Computed values

monoclinic Tl2Sc2SnS6 in C2/m; r2SCAN+rVV10; nearest neighbours (Sn–S) 2.56 Å; nearest neighbours (Sc–S) 2.59 Å; nearest neighbours (Tl–S) 3.17 Å
triclinic Sr2CoTeO6 in P-1; r2SCAN+U; nearest neighbours (Te–O) 1.93 Å; nearest neighbours (Co–O) 2.09 Å; nearest neighbours (Sr–O) 2.53 Å
cubic Y4AuGa12 in Im-3m; r²SCAN; nearest neighbours (Au–Ga) 2.64 Å; nearest neighbours (Ga–Ga) 2.73 Å; nearest neighbours (Y–Ga) 3.05 Å
rhombohedral Pb4CdF10 in R-3m; r²SCAN; nearest neighbours (Cd–F) 2.23 Å; nearest neighbours (Pb–F) 2.48 Å
orthorhombic (H3O)Cl·5H2O in Pbcm; r2SCAN+rVV10; nearest neighbours (O–H) 0.97 Å; nearest neighbours (H–Cl) 2.17 Å
trigonal LaInMo2O8 in P-3m1; r2SCAN+U; nearest neighbours (Mo–O) 1.72 Å; nearest neighbours (La–O) 2.40 Å; nearest neighbours (In–O) 2.92 Å
triclinic C10H10ClFN2OS in P-1; r2SCAN+rVV10; nearest neighbours (C–S) 1.67 Å; nearest neighbours (C–Cl) 1.81 Å
monoclinic Ti4Cr2Ge3C3 in C2/c; r²SCAN; nearest neighbours (Cr–C) 2.06 Å; nearest neighbours (Ti–C) 2.11 Å; nearest neighbours (Cr–Ge) 2.63 Å
trigonal Zr4Ge2CN in P-3m1; r²SCAN; nearest neighbours (Zr–N) 2.28 Å; nearest neighbours (Zr–C) 2.30 Å; nearest neighbours (Zr–Ge) 2.87 Å
Dion–Jacobson layered perovskite RbBiNb2O7; r²SCAN; nearest neighbours (Nb–O) 1.76 Å; nearest neighbours (Bi–O) 2.19 Å; nearest neighbours (Rb–O) 2.97 Å
HgP2 in P43212; r²SCAN; nearest neighbours (P–P) 2.17 Å; nearest neighbours (Hg–P) 2.51 Å
orthorhombic FeRhIrPt in Pmmm; r²SCAN; nearest neighbours (Fe–Ir) 2.68 Å; nearest neighbours (Rh–Pt) 2.68 Å
monoclinic ZrCu3Ga in P21/m; r²SCAN; nearest neighbours (Cu–Ga) 2.43 Å; nearest neighbours (Cu–Cu) 2.45 Å; nearest neighbours (Zr–Cu) 2.75 Å
CsKPb2Cl6 in R3; r2SCAN+rVV10; nearest neighbours (Pb–Cl) 2.84 Å; nearest neighbours (K–Cl) 3.16 Å; nearest neighbours (Cs–Cl) 3.40 Å
monoclinic Mn2VSe3 in P21/m; r2SCAN+rVV10; nearest neighbours (Mn–Se) 2.48 Å; nearest neighbours (V–Se) 2.58 Å
orthorhombic LiTlUTe3 in Cmcm; r2SCAN+rVV10; nearest neighbours (Li–Te) 2.73 Å; nearest neighbours (U–Te) 3.07 Å; nearest neighbours (Tl–Te) 3.43 Å